Calculated properties

## monoclinic K<sub>2</sub>PuBr<sub>4</sub>Cl<sub>2</sub> [C2/m]
r²SCAN+rVV10 results
effective density of states in the valence band at room temperature: 3.3e+20 cm⁻³
energy offset ΔE to the next same-spin valence band: 0.07 eV
splitting between the highest spin-up and highest spin-down valence states: 0.34 eV

## monoclinic KTiCl<sub>4</sub> [C2/c]
r²SCAN+U+rVV10 results
effective density of states in the valence band at room temperature: 1.3e+20 cm⁻³
energy offset ΔE to the next same-spin valence band: 0.00 eV
splitting between the highest spin-up and highest spin-down valence states: 1.73 eV

## CeYBr5 [P21/m]
r²SCAN+rVV10 results
effective density of states in the valence band at room temperature: 3.1e+20 cm⁻³
energy offset ΔE to the next same-spin valence band: 0.00 eV

## Na2InPuF8 [Pmmm]
r2SCAN results
effective density of states in the valence band at room temperature: 1.9e+21 cm⁻³
energy offset ΔE to the next same-spin valence band: 0.00 eV

## MnV4S8 [F-43m]
r2SCAN results
effective density of states in the valence band at room temperature: 1.5e+20 cm⁻³
energy offset ΔE to the next same-spin valence band: 0.00 eV
splitting between the highest spin-up and highest spin-down valence states: 0.95 eV

## tetragonal Fr<sub>3</sub>MoF<sub>8</sub> [I-42m]
r²SCAN+U results
effective density of states in the valence band at room temperature: 1.1e+21 cm⁻³
energy offset ΔE to the next same-spin valence band: 1.50 eV
splitting between the highest spin-up and highest spin-down valence states: 1.59 eV

## monoclinic CoCr(PO<sub>4</sub>)<sub>2</sub> [P2<sub>1</sub>/m]
r²SCAN+U results
effective density of states in the valence band at room temperature: 1.5e+20 cm⁻³
energy offset ΔE to the next same-spin valence band: 0.00 eV
splitting between the highest spin-up and highest spin-down valence states: 0.80 eV

## trigonal RbFe(SeO<sub>4</sub>)<sub>2</sub> [P321]
r²SCAN+U results
effective density of states in the valence band at room temperature: 2.5e+20 cm⁻³
energy offset ΔE to the next same-spin valence band: 0.00 eV
splitting between the highest spin-up and highest spin-down valence states: 0.03 eV